Calculated properties

| crystal | case | theory | remark | result |
|---|---|---|---|---|
| freestanding ZrO2 membrane with (-111) faces and 6 cation layers, derived from the monoclinic P21/c polymorph | no adsorbates | r2SCAN+rVV10 | not checked against measurements | effective coordination number in cation layer 1 (counted from the surface, mean of both faces) 5.8; effective coordination number in cation layer 2 (counted from the surface, mean of both faces) 6.8; effective coordination number in cation layer 3 (counted from the surface, mean of both faces) 6.7 |
| a free-standing (001) film of 12 cation layers cut from polar orthorhombic (Pca21) Hf0.5Zr0.5O2 | polar axis c, Hf and Zr in alternate planes, with 1 × (F⁻ added on the positive face and O replaced by F on the negative face) per 26 Å² cell | r2SCAN+rVV10 | not checked against measurements | effective coordination number in cation layer 1 (counted from the polarization's positive face) 5.3; effective coordination number in cation layer 2 (counted from the polarization's positive face) 6.9; effective coordination number in cation layer 3 (counted from the polarization's positive face) 6.8; effective coordination number in cation layer 4 (counted from the polarization's positive face) 6.8; effective coordination number in cation layer 5 (counted from the polarization's positive face) 6.8; effective coordination number in cation layer 6 (counted from the polarization's positive face) 6.8 |
| freestanding (001)-oriented HfO2 thin film 2 cation layers thick, cut from the ferroelectric orthorhombic Pca2_1 phase | polar axis along c, uptake of 2 H2O per face per 26 Å² cell, face polarity as cut | r2SCAN+rVV10 | not checked against measurements; the film left that phase as it relaxed, and what it became depends on the search | effective coordination number in cation layer 1 (counted from the polarization's positive face) 6.7; effective coordination number in cation layer 2 (counted from the polarization's positive face) 6.7 |
| isolated slab of 6 cation layers cleaved from bulk brookite TiO2 parallel to (100) | top and bottom surfaces each with 3 HF added per 28 Å², Miller indices of the 9.2 × 5.4 × 5.1 Å cell | r2SCAN+rVV10 | not checked against measurements | effective coordination number in cation layer 1 (counted from the surface, mean of both faces) 5.6; effective coordination number in cation layer 2 (counted from the surface, mean of both faces) 5.8; effective coordination number in cation layer 3 (counted from the surface, mean of both faces) 5.8 |
| substrate-free film of 6 cation layers cut parallel to (10-10) from a wurtzite-type AlN crystal (P63mc) | 2×1 slab model with a 31 Å² cross section, 2 H2O added to each of its two faces | r2SCAN+rVV10 | not checked against measurements | effective coordination number in cation layer 1 (counted from the surface, mean of both faces) 4.0; effective coordination number in cation layer 2 (counted from the surface, mean of both faces) 4.0; effective coordination number in cation layer 3 (counted from the surface, mean of both faces) 4.0 |
| a free-standing (0001) film of 6 cation layers cut from wurtzite (P63mc) ZnO | 2×2 cell, with 2 × (Cl⁻ added on the positive face and H⁺ added on the negative face) per 36 Å² cell | r2SCAN+rVV10 | not checked against measurements | effective coordination number in cation layer 1 (counted from the polarization's positive face) 4.4; effective coordination number in cation layer 2 (counted from the polarization's positive face) 4.0; effective coordination number in cation layer 3 (counted from the polarization's positive face) 4.0; effective coordination number in cation layer 4 (counted from the polarization's positive face) 4.0; effective coordination number in cation layer 5 (counted from the polarization's positive face) 4.0; effective coordination number in cation layer 6 (counted from the polarization's positive face) 3.8 |